First-principles data

C2HCl5 (No. 62), 1.5 GPa
functional: LC-ωPBE
calculated band gap: 12.25 eV

CuInSn (No. 216)
functional: PBEsol
formation energy: -0.03 eV/atom

CrRu2ZnN (No. 123)
functional: AM05
volume: 12.0 Å³/atom

HfZrIr2Co2In2 (P-4m2), -2.4% biaxial strain in the (001) plane
functional: HSE03
magnetic moment: 0.26 μB/atom